Calculated properties

1. SrSc2S4 (space group Pnma): r2SCAN EFG Vzz (Sr) 1.37 ×10²¹ V/m², ηQ(Sr) 0.26, Sr quadrupolar coupling constant CQ (absolute value) 10.1 MHz, max. NQR freq. (Sr) 1.67 MHz
2. C4H6N7NaO2 (space group P2_1/c): r²SCAN+rVV10 elastic constant C11 62.7 GPa, elastic constant C12 10.6 GPa, elastic constant C13 12.4 GPa, elastic constant C22 25.2 GPa, elastic constant C23 18.2 GPa, elastic constant C33 51.2 GPa